Computed values

SevenNet-0 (machine-learned potential) gives Ni2Co4Fe (space group No. 160) a lowest optical phonon at the zone centre (negative if imaginary) of 46.13 cm⁻¹.

rVV10 gives C10H6N2O4 (space group No. 2) (at 3 GPa) a lowest optical phonon at the zone centre (negative if imaginary) of 64.56 cm⁻¹.